First-principles data

With r2SCAN+rVV10, we obtain for the reaction OH* + aniline → NHPh* + H2O (surface group's replacement) on amorphous SiO2 with 4.1 OH per nm² (1.45 nm² cell) (remark: not checked against measurements; a higher saddle may lie on the way; one patch of a glass that a learned potential made) a barrier height referenced to the adsorbed state of 1.66 eV, an ETS − E(separated reactants) of 0.53 eV, a barrier for the back reaction of the adsorbed products of 0.64 eV and a max(Ej − Ei) over all states i and later states j of the reaction path, including the desorbed state of 1.66 eV.
Calculations on the etch step (*N)2SiF2 + COF2(g) → (*N)SiF3 + *N(COF) (COF2 breaking the Si-N back bond; once the site has reacted with 1 HF; the site also has a dative bond to *NH2) on β-Si3N4(0001) surface with 6.0 NH2 groups and 6.0 NH groups per nm² (1.50 nm² supercell) with RPBE//r2SCAN+rVV10 (remark: r2SCAN+rVV10 missed its lab check on barriers) yield an E_act (adsorbed reactants → TS) of 1.91 eV, an energy of the transition state with respect to the infinitely separated reactants of 1.90 eV and a backward activation energy Ea,b of 0.61 eV.
Calculations on the reaction RuO4 → RuO3* + O* on disordered RuO2 layer on Ru(0001), with 3.8 OH per nm² (a model of ruthenium's native oxide) (1.57 nm² cell) with rev-vdW-DF2//r2SCAN+rVV10 (remark: r2SCAN+rVV10 missed its lab check on barriers; a structure isn't fully relaxed; includes a rearrangement of the surface; its electronic state is in doubt; one patch of a glass that a learned potential made) yield a surface reaction barrier starting from the adsorbed state of 0.76 eV.
With RPBE//r2SCAN+rVV10, we obtain for the reaction SiH4(g) → SiH3* + H* (dissociative adsorption) at the two atoms of one dimer (bare Ge and bare Ge) on clean Ge(001)-2×1, strained by −1.5% in its plane (2.48 nm² cell) (remark: r2SCAN+rVV10 missed its lab check on barriers) a barrier height referenced to the adsorbed state of 0.58 eV, an ETS − E(separated reactants) of 0.81 eV, a ΔE‡_rev of 1.58 eV and an overall reaction barrier, maximum energy rise from any state to a subsequent state of 0.81 eV.
Calculations on the reaction Si-H* + AlMe2(OiPr) → Si-AlMe(OiPr)* + CH4 (ligand exchange on a hydrogen-ended surface) on Si(100)-(2×1), with one H on each dimer atom (1.18 nm² cell) with HSE06-D3(BJ)//r2SCAN+rVV10 (remark: not checked against measurements) yield a barrier height referenced to the adsorbed state of 1.13 eV, an ETS − E(separated reactants) of 0.46 eV, a barrier for the back reaction of the adsorbed products of 1.65 eV and a max(Ej − Ei) over all states i and later states j of the reaction path, including the desorbed state of 1.13 eV.
Calculations on the reaction O-H* + Hf(NMe2)4 → O-Hf(NMe2)3* + HNMe2 (first ligand exchange) on hydroxylated monoclinic HfO2(001), with 7.6 bridging OH per nm² (1.06 nm² cell) with RPBE//r2SCAN+rVV10 (remark: r2SCAN+rVV10 missed its lab check on barriers; a barrierless path may exist; a lower path may exist; crowded by its periodic images) yield a barrier height referenced to the adsorbed state of -0.24 eV, an ETS − E(separated reactants) of 1.36 eV and a barrier for the back reaction of the adsorbed products of 0.40 eV.
With RPBE//r2SCAN+rVV10, we obtain for the ligand transfer F* + AlCl(CH3)2 → CH3* + AlFCl(CH3), which hands CH3 to a top Li atom (originally bonded to 5 F) on LiF(100) (1.18 nm² cell) (remark: r2SCAN+rVV10 missed its lab check on barriers; a higher saddle may lie on the way; a lower path may exist) an E(TS) − E(adsorbed state) of 2.28 eV, an ETS − E_separated reactants of 1.82 eV, an ETS − E_products(ads) of 0.78 eV and a largest cumulative energy rise from any state to a later one on the reaction and desorption pathway of 2.28 eV.
With ωB97M-V//r2SCAN+rVV10, we obtain for the reaction F* + H* → HF(g) (recombinative desorption) at the two atoms of one dimer (Ge-F and Ge-H) on 2×1-reconstructed Si(001), otherwise H-terminated (surface cell area 2.36 nm²) (remark: r2SCAN+rVV10 missed its lab check on barriers) an Ea of 2.01 eV, a barrier for the back reaction of the adsorbed products of 0.42 eV and a max(Ej − Ei) over all states i and later states j of the reaction path, including the desorbed state of 2.01 eV.
Calculations on the reaction C3H9Si* + H2 → C3H10Si + H* at a full inhibitor layer of (dimethylamino)trimethylsilane (bound by SiMe3(NMe2) + H* → SiC3H9* + C2H7N; 3.0 per nm²) on monoclinic ZrO2(-111), hydroxylated (4.5 bridging OH per nm²) (1.33 nm² surface unit cell) with HSE06-D3(BJ)//r2SCAN+rVV10 (remark: r2SCAN+rVV10 missed its lab check on layers' densities and losses) yield a surface reaction barrier starting from the adsorbed state of 2.06 eV, an energy of the transition state with respect to the separated reactants of 2.00 eV, a ΔE_rxn (separated reactants → adsorbed products) of 0.86 eV, a reaction energy between isolated reactants and isolated products of 1.65 eV and an energy of desorption of the volatile product of 0.79 eV.
Calculations on the reaction HfCp2Me2 → Hf(C5H5)2Me* + Me* (HfCp2Me2 = bis(cyclopentadienyl)dimethylhafnium) on amorphous Al2O3 with 7.2 OH per nm² (1.11 nm² cell) with ωB97M-V//r2SCAN+rVV10 (remark: r2SCAN+rVV10 missed its lab check on barriers; includes a surface proton's move; one patch of a glass that a learned potential made; other bonds change too; the slab has a lower form) yield a surface reaction barrier starting from the adsorbed state of 1.21 eV.
With HSE06-D3(BJ)//r2SCAN+rVV10, we obtain for the reaction Ru(CO)3(tmm·H)* + H2 → RuH(CO)3(tmm·H)* + H* (with that H on an atom that held the fragment, and then RuC7H8O3 leaves to the gas) on a-TiO2 (4.1 OH/nm²) after the reaction O-H* + Ru(tmm)(CO)3 → O-Ru(CO)3(tmm·H)* (1.46 nm² surface unit cell) (remark: not checked against measurements; a lower path may exist; one patch of a glass that a learned potential made) a surface reaction barrier starting from the adsorbed state of 1.19 eV and an energy of the transition state with respect to the separated reactants of 1.09 eV.
With rev-vdW-DF2//r2SCAN+rVV10, we obtain for the reaction Si (adatom) + Ga (top layer) → Si (top layer) + Ga (adatom) (an adatom's exchange into the top layer) on clean GaN(10-10) (1.32 nm² cell) (remark: not checked against measurements) an Ea of 0.81 eV and a ΔE‡_rev of 2.48 eV.
Calculations on the reaction H* + H* → H2(g) (recombinative desorption) at two neighbouring top atoms (Ga-H and Ga-H) on H-covered GaN(0001) (H on three top atoms in four, 1.05 nm² cell) with HSE06-D3(BJ)//r2SCAN+rVV10 (remark: r2SCAN+rVV10 missed its lab check on barriers) yield an Ea of 2.68 eV and a barrier for the back reaction of the adsorbed products of 0.35 eV.
Calculations on the reaction H* + H* → H2(g) (recombinative desorption) at neighbouring atoms of two dimers in one row (Si-H and C-H) on hydrogen-covered silicon (001) 2×1 surface (surface cell area 2.36 nm²) with rev-vdW-DF2//r2SCAN+rVV10 (remark: r2SCAN+rVV10 missed its lab check on barriers) yield an Ea of 2.90 eV and a barrier for the back reaction of the adsorbed products of 0.38 eV.
With rev-vdW-DF2//r2SCAN+rVV10, we obtain for the reaction Ru(PhEt)(Et-chd) → Ru(PhEt)* + Et-chd* (Ru(PhEt)(Et-chd) = (1-ethyl-1,4-cyclohexadiene)(ethylbenzene)ruthenium) at a full inhibitor layer of aniline (bound by aniline → C6H6N* + ½ H2; 4.5 per nm²), less one molecule per cell, on bare TiN(100) slab (1.78 nm² surface unit cell) (remark: not checked against measurements; a higher saddle may lie on the way; from a constrained structure, not a true saddle; its electronic state is in doubt) a surface reaction barrier starting from the adsorbed state of 2.72 eV.
Calculations on the reaction BuSH → C4H9S* + H* (by C-H scission; BuSH = butanethiol) on bare (010) surface plane of NiSi (Pnma indexing, shortest cell edge along b) (1.13 nm² surface unit cell) with r2SCAN+rVV10 (remark: this method missed its lab check on barriers; the slab has a lower form) yield a surface reaction barrier starting from the adsorbed state of 1.14 eV and an energy of the transition state with respect to the separated reactants of -0.22 eV.